Q: What does r²SCAN give for an O atom (bonded to 2 In and 2 Zn; 2.68 Å from the defect) at an O vacancy holding one H (charge -1; as H on metal; the missing O was bonded to 2 In, 1 Ga and 1 Zn; nearest metals In at 1.6 Å, In at 2.0 Å, Zn at 2.2 Å, Ga at 3.3 Å and Ga at 3.4 Å) in amorphous InGaZnO4 (remark: such values missed their lab check; a learned potential made the glass; metals trap two of the electrons, and in HSE06 such forms are almost never as stable as charge +1; the sign means little, as η is near 1)?
A: The quadrupole coupling C_Q of ¹⁷O is -2.50 MHz and the field-gradient asymmetry η is 1.